Simulation summary

compound & space group & functional & result \\
\hline
BaAg$_{3}$Zn$_{2}$ & #63 & r2SCAN+rVV10 & density 7.65 g/cc; energy above the lowest-energy combination of other phases -17 meV per atom; cohesive energy (E$_{coh}$) 2.73 eV per atom; electronic DOS g(E$_{F}$) 0.41 per eV per atom \\
AgPTe & #62 & r²SCAN & density 5.65 g/cc; energy above the lowest-energy combination of other phases 109 meV per atom; cohesive energy (E$_{coh}$) 2.80 eV per atom; electronic DOS g(E$_{F}$) 0.14 per eV per atom \\
SrGaSiH & #156 & r²SCAN & density 4.13 g/cc; energy above the lowest-energy combination of other phases -17 meV per atom; cohesive energy (E$_{coh}$) 3.42 eV per atom \\
Y$_{16}$BC$_{7}$S$_{8}$ & #2 & HSE06 & density 4.83 g/cc; energy above the lowest-energy combination of other phases 40 meV per atom \\
V$_{2}$O$_{3}$(OH)$_{2}$ & #12 & r2SCAN+rVV10 & density 3.62 g/cc; energy above the lowest-energy combination of other phases 50 meV per atom; cohesive energy (E$_{coh}$) 5.29 eV per atom \\
Bi16Ti15RuO56 & P-1 & r²SCAN & density 7.46 g/cc; energy above the lowest-energy combination of other phases 40 meV per atom; cohesive energy (E$_{coh}$) 5.41 eV per atom \\
Hf$_{4}$NbC$_{5}$ & #166 & r²SCAN & density 11.78 g/cc; energy above the lowest-energy combination of other phases 7 meV per atom; cohesive energy (E$_{coh}$) 8.04 eV per atom; electronic DOS g(E$_{F}$) 0.21 per eV per atom \\
Mg$_{3}$Hf$_{2}$Ni$_{2}$ & #65 & r²SCAN & density 6.91 g/cc; energy above the lowest-energy combination of other phases 29 meV per atom; cohesive energy (E$_{coh}$) 4.14 eV per atom; electronic DOS g(E$_{F}$) 0.41 per eV per atom \\